Computed values

crystal  symmetry  system  theory  remark  result
cubic NiSi2  Fm-3m, no. 225  freestanding 1.26 nm (100) film, 9 atomic planes, both outermost planes Si, [011] transport at 300 K  RPBE on rescaled r2SCAN geometries  not checked against measurements  width-normalized ballistic conductance at ΔEF = -0.2 eV 11.5 G₀/nm; width-normalized ballistic conductance at ΔEF = -0.1 eV 12.0 G₀/nm; width-normalized ballistic conductance at ΔEF = +0.1 eV 12.4 G₀/nm; width-normalized ballistic conductance at ΔEF = +0.2 eV 12.1 G₀/nm
Ir  Fm-3m  free-standing 1.16 nm thick (100) film, 6 atomic layers, with 6.7 H atoms/nm² adsorbed in an ordered layer on the top face, 300 K, current along [001]  RPBE on rescaled r2SCAN geometries  not checked against measurements  width-normalized ballistic conductance at ΔEF = -0.2 eV 22.0 G₀/nm; width-normalized ballistic conductance at ΔEF = -0.1 eV 20.6 G₀/nm; width-normalized ballistic conductance at ΔEF = +0.1 eV 20.7 G₀/nm; width-normalized ballistic conductance at ΔEF = +0.2 eV 21.5 G₀/nm
Mo2N  I41/amd  free-standing 0.37 nm thick (101) film, 6 atomic layers, both faces Mo-terminated and cut 0.94 Å above the next Mo/N layer, 300 K, current along [010]  PBEsol on rescaled r2SCAN geometries  not checked against measurements  width-normalized ballistic conductance at ΔEF = -0.2 eV 4.30 G₀/nm; width-normalized ballistic conductance at ΔEF = -0.1 eV 3.75 G₀/nm; width-normalized ballistic conductance at ΔEF = +0.1 eV 2.59 G₀/nm; width-normalized ballistic conductance at ΔEF = +0.2 eV 2.52 G₀/nm
hexagonal TaN  P-6m2, no. 187  freestanding 1.01 nm (0001) film, 7 atomic planes, both outermost planes Ta, [11-20] transport at 300 K  PBEsol + non-self-consistent spin-orbit coupling on rescaled r2SCAN geometries  not checked against measurements; functionals differ widely on its moments  ballistic conductance per unit width 8.26 G₀/nm; Sharvin conductance per unit cross section GSh/A 0.637 ×10¹⁵ S/m²; conductance per unit cross section relative to bulk in the ballistic limit 33.5; conductivity relative to bulk at the same constant relaxation time 32.5
cubic IrAl  Pm-3m, no. 221  freestanding 0.64 nm (110) film, slab of 3 atomic layers, ordered H adlayer (7.9 atoms/nm²) on the top surface, 300 K, transport along [001]  RPBE on rescaled r2SCAN geometries  not checked against measurements  width-normalized ballistic conductance at ΔEF = -0.2 eV 7.47 G₀/nm; width-normalized ballistic conductance at ΔEF = -0.1 eV 7.83 G₀/nm; width-normalized ballistic conductance at ΔEF = +0.1 eV 6.43 G₀/nm; width-normalized ballistic conductance at ΔEF = +0.2 eV 6.08 G₀/nm
tetragonal TaAs  I4_1md, no. 109  freestanding 1.8 nm (112) film, 16 atomic layers thick, inequivalent surfaces, Ta termination on top, current in the [1-10] direction at 300 K  PBEsol + non-self-consistent spin-orbit coupling on rescaled r2SCAN geometries  not checked against measurements; functionals differ widely on its moments; run without spin, though it may be magnetic  width-normalized ballistic conductance at ΔEF = -0.2 eV 2.77 G₀/nm; width-normalized ballistic conductance at ΔEF = -0.1 eV 3.90 G₀/nm; width-normalized ballistic conductance at ΔEF = +0.1 eV 2.82 G₀/nm; width-normalized ballistic conductance at ΔEF = +0.2 eV 2.81 G₀/nm
cubic Cu  Fm-3m, no. 225  freestanding 3.93 nm (100) film, 22 monolayers, 300 K, transport along [001]  RPBE on rescaled r2SCAN geometries  not checked against measurements  width-normalized ballistic conductance at ΔEF = -0.2 eV 51.5 G₀/nm; width-normalized ballistic conductance at ΔEF = -0.1 eV 52.2 G₀/nm; width-normalized ballistic conductance at ΔEF = +0.1 eV 54.5 G₀/nm; width-normalized ballistic conductance at ΔEF = +0.2 eV 54.4 G₀/nm
cubic CoSi2  Fm-3m, no. 225  freestanding 0.61 nm (111) film, 6 atomic planes, both sides ending in Si 0.77 Å above the adjacent Co plane as cut, ordered Cl overlayer adsorbed on the upper side at 8.2 atoms nm⁻², current in the [10-1] direction at 300 K  DFT-r2SCAN  not checked against measurements  width-normalized ballistic conductance at ΔEF = -0.2 eV 5.20 G₀/nm; width-normalized ballistic conductance at ΔEF = -0.1 eV 4.69 G₀/nm; width-normalized ballistic conductance at ΔEF = +0.1 eV 3.44 G₀/nm; width-normalized ballistic conductance at ΔEF = +0.2 eV 3.26 G₀/nm
tetragonal WSi2  I4/mmm, no. 139  freestanding 0.68 nm (110) film, slab of 3 atomic layers, ordered N adlayer (5.6 atoms/nm²) on the top surface, 300 K, transport along [1-1-1]  PBEsol + non-self-consistent spin-orbit coupling on rescaled r2SCAN geometries  not checked against measurements  ballistic conductance per unit width 5.83 G₀/nm; Sharvin conductance per unit cross section GSh/A 0.664 ×10¹⁵ S/m²; conductance per unit cross section relative to bulk in the ballistic limit 4.05; conductivity relative to bulk at the same constant relaxation time 1.79; ballistic conductance relative to the clean film along the same crystal direction 0.859
cubic Mo  Im-3m, no. 229  freestanding 1.34 nm (110) film, 6 monolayers, 300 K, transport along [1-1-1]  DFT-r2SCAN  not checked against measurements  ballistic conductance per unit width 22.8 G₀/nm; Sharvin conductance per unit cross section GSh/A 1.32 ×10¹⁵ S/m²; conductance per unit cross section relative to bulk in the ballistic limit 1.10; conductivity relative to bulk at the same constant relaxation time 0.929
orthorhombic PtSi  Pnma, no. 62  freestanding 0.84 nm (100) film, atomic layers: 12, termination: Si on Pt (both faces), unrelaxed first interlayer spacing: 0.96 Å, temperature: 300 K, current direction: [001]  RPBE on rescaled r2SCAN geometries  not checked against measurements  ballistic conductance per unit width 3.68 G₀/nm; Sharvin conductance per unit cross section GSh/A 0.335 ×10¹⁵ S/m²; conductance per unit cross section relative to bulk in the ballistic limit 0.873; conductivity relative to bulk at the same constant relaxation time 0.607
cubic ZrN  Fm-3m, no. 225  freestanding 0.49 nm (110) film, 3 monolayers, 300 K, transport along [1-10]  DFT-r2SCAN  not checked against measurements; magnetic here, unlike the bulk, perhaps spuriously  ballistic conductance per unit width 5.20 G₀/nm; Sharvin conductance per unit cross section GSh/A 0.829 ×10¹⁵ S/m²; conductance per unit cross section relative to bulk in the ballistic limit 0.735; conductivity relative to bulk at the same constant relaxation time 0.412; ratio of majority-spin to total ballistic conductance 64 %